Simulation summary

1. La3CdAlS7 (space group P63), neutral S vacancy (site 2 of 3), 24-atom cell, from the pure elements: r2SCAN+SOC (remark: doubtful: it includes the strain energy of another functional's geometry) formation energy 3.02 eV
2. GeSe2 (space group Fdd2), Sc replacing Ge (Sc_Ge) (site 1 of 2), 1 out of 12: LDA (remark: doubtful) net spin moment of the cell 0.187 μB, largest spin moment on one atom 0.021 μB
3. Fe2O9SnSr3 (space group P-3m1): PBEsol+SOC largest spin moment on one atom 3.034 μB, largest orbital moment on one atom, in size 0.015 μB
4. Br4CsTl (space group P2_12_12_1), Se replacing Br (Se_Br) (site 1 of 4), x_Se = 3.12%: r²SCAN lattice constant a 6.972 Å, lattice constant b 7.630 Å, lattice constant c 18.14 Å, mean distance from the doped site to its nearest neighbour 2.573 Å, change in volume per atom 0.274 %
5. Cu6NiPt3Sc6 (space group P-6): r²SCAN density 8.017 g/cm³, mean distance to the nearest neighbour 2.613 Å, lattice constant a 6.601 Å, lattice constant c 7.107 Å, mean distance from Ni to its 9 nearest neighbours 2.640 Å, mean distance from Pt to its 9 nearest neighbours 2.702 Å
6. Al6Ni5Ru (010) (space group Cmmm), 6.1 Å thick film: LDA work function 4.83 eV
7. AgMg6Rh (space group C2/m), In replacing Mg (In_Mg) (13-fold site), 1 out of 24: LDA (remark: doubtful: it includes the strain energy of another functional's geometry) substitution energy -0.13 eV
8. LuPb2 (space group I4/mmm), (101) surface, 7.3 Å film: PBEsol density of states within about 0.2 eV of the Fermi level 0.837 states/eV per atom
9. stannite-type Cu2Se4SnZn: HSE06 calculated gap between filled and empty levels 0.626 eV
10. Br2Cl4Rb2Sn (space group I4/mmm): r²SCAN mean electron effective mass 0.47 m_e
11. C9Li5O10P (space group Cm), long dopant–dopant distance: SevenNet-0 (machine-learned potential) interaction energy of the pair (negative for attraction) -0.277 eV
12. CdMgTe2 (space group Cm): HSE03 calculated smallest direct gap 2.131 eV
13. LaScAl2O6 (space group Imm2): SevenNet-l3i5 (machine-learned potential) volume 10.5 Å³/atom
14. Cd4SSe6Te3Zn6 (space group Pm): Stillinger-Weber (force field) transverse speed of sound in a polycrystal 2.280 km/s, elastic Debye temperature 256.3 K
15. AlCrGa2O6 (space group R3), Ni replacing Cr (Ni_Cr), 1 out of 4: r²SCAN lattice constant a 4.926 Å, lattice constant c 13.34 Å, mean distance from the doped site to its 6 nearest neighbours 2.016 Å, change in volume per atom -0.314 %
16. InCuGa2O4 (space group P-1), N substituting for O (site 2 of 4), 1 in 16: MACE-MPA-0 (machine-learned potential) substitution energy 3.23 eV
17. Cd2SnSiAs4 (space group I-4): mBEEF (remark: doubtful: it includes the strain energy of another functional's geometry) formation energy -0.19 eV/atom
18. Ru3TaTi2 (010) (space group Cmmm), 6.5 Å thick film: r²SCAN calculated band gap 0.00 eV
19. C7Ta5V2 (space group R-3m): HSE06 formation energy -0.66 eV/atom
20. AuHfNTi (space group Cmcm): rev-vdW-DF2 density of states within about 0.2 eV of the Fermi level 0.330 states/eV per atom
21. Na2MnSiO4 (space group Pc), Sr substituting for Na (site 1 of 2), 1 in 8: N12 (remark: doubtful: it includes the strain energy of another functional's geometry) substitution energy 0.32 eV
22. Zr3RuZn2 (space group P-3m1): MACE-MPA-0 (machine-learned potential) formation energy -0.36 eV/atom
23. Cu2GeTe4Tl2 (110) (space group Fmm2), 8.3 Å thick film: r²SCAN calculated smallest direct gap 1.019 eV
24. PdAu2Zn6 (space group C2/m): LDA density of states within about 0.2 eV of the Fermi level 0.206 states/eV per atom
25. CuFe2InSe4 (space group I-42m): r²SCAN largest spin moment on one atom 3.336 μB
26. AsBa2 (space group Fm-3m), neutral As vacancy (V_As), 24 atoms/cell: LDA density of states within about 0.4 eV of the Fermi level 0.944 states/eV per atom
27. orthorhombic FeSi2, Be replacing Si (Be_Si) (site 1 of 2), x_Be = 6.25%: r²SCAN lattice constant a 9.746 Å, lattice constant b 7.707 Å, lattice constant c 7.766 Å, mean distance from the doped site to its 9 nearest neighbours 2.397 Å, change in volume per atom -0.509 %
28. AuCsPRb (space group P2_1/m), Se replacing P (Se_P), 1 out of 8: LDA calculated widest gap near the Fermi level 0.551 eV, calculated gap between filled and empty levels 0.000 eV
29. As2CdSn (space group P-4m2): SevenNet-0 (machine-learned potential) volume 29.5 Å³/atom
30. Au2In2Pd3Sn (space group R3m): HSE06 calculated band gap 0.00 eV
31. I2Sr (space group Pbca), Te replacing I (Te_I) (3-fold site), 1 out of 16: B1WC calculated widest gap near the Fermi level 2.519 eV, calculated gap between filled and empty levels 1.592 eV, net spin moment of the cell 1 μB
32. ScHfN2 (space group R-3m): r²SCAN volume 11.5 Å³/atom